First-principles data

formula & symmetry & case & theory & result & measured \\
\hline
FeB-type titanium monosilicide & Pnma, #62 & +2.25% [100]/[010] shear strain & r²SCAN & calculated E_gap 0.00 eV & unstrained TiSi (Pnma): band gap = 0 eV (metallic, no gap) \\
InAsO₂ & R3̄m, #166 & - & LDA & mean atomic volume 14.3 Å³ per atom & - \\